Calculated properties

PBEsol on HSE06 geometries gives C on O's site next to Hf on Al's site in alpha-Al2O3 (R-3c) (charge 0, spin 1/2, about C1 symmetry, nucleus: Al with 5 O at 1.83 to 2.09 Å and 1 C at 1.94 Å, 1.94 Å from the atom with the most spin) an e²qQ/h of ²⁷Al of -11.7 MHz and an atomic spin population (Voronoi partitioning) of 0.011 electrons. HSE06-D3(BJ)//r2SCAN+rVV10 predicts that the etch step (*Si)2(*SiH)Si(NH2) + HF(g) + HF(g) → (*Si)2(*SiH)SiF + HF(g) + NH3(g) (HF replacing NH2, with a second HF as the proton's relay) on (100)-oriented silicon (2×1 surface, 1 NH$_{2}$ + 1 H on each dimer, all NH$_{2}$ on one side of the dimer row) (1.18 nm² cell) (remark: not checked against measurements) has a pre-reaction coadsorption energy of the two molecules (negative values indicate binding) of -1.55 eV, a ΔE (separated reactants → separated products) of -0.74 eV, a ΔE$_{rxn}$ from isolated reactants to adsorbed products (before desorption) of -1.31 eV and an energy required to desorb both gaseous products of 0.57 eV.